compound, space group, functional, computed smallest valence-to-conduction band separation at the same k-point [eV]
monoclinic Li4FeSiO6, C2, r2SCAN+U, 2.18